Calculated properties

When NbO6RbU [Imma] is calculated with DFT (r2SCAN), the electron effective mass for density of states calculations is 21 m_0, the effective DOS Nc (T = 300 K) is 2.5e+21 per cm³, the gap to the next-higher conduction band is 0.00 eV, the hole effective mass mp* is 2.6 m_0, the mdh* is 6.4 m_0 and the effective density of states in the valence band at 300 K is 4.1e+20 per cm³.

We ran DFT (r2SCAN) on Am2O5Re [I4/m] and found that its electron effective mass for density of states calculations is 3.7 m_0, its effective DOS Nc (T = 300 K) is 1.8e+20 per cm³, its E(next same-spin CB) − E(lowest CB) is 0.04 eV, its hole effective mass mp* is 13 m_0, its mdh* is 14 m_0 and its effective density of states in the valence band at 300 K is 1.3e+21 per cm³.